Within DFT (r2SCAN), Sc3Se2 [Pnma] is found to have a mean Bader charge (Sc) of 1.17 e and a mean Bader charge (Se) of -1.75 e.
BaAgIn [C2/m] was studied in DFT (r2SCAN), where its mean Bader charge (Ba) equals 1.19 e, its mean Bader charge (Ag) equals -0.72 e and its mean Bader charge (In) equals -0.47 e.
Within DFT (r2SCAN), FeIr4Al5 [P4/mmm] is found to have a mean Bader charge (Fe) of -1.85 e, a mean Bader charge (Ir) of -2.30 e and a mean Bader charge (Al) of 2.21 e.
Within DFT (r2SCAN), cerium phosphide (CeP) [Pm-3m] is found to have a mean Bader charge (Ce) of 1.50 e and a mean Bader charge (P) of -1.50 e.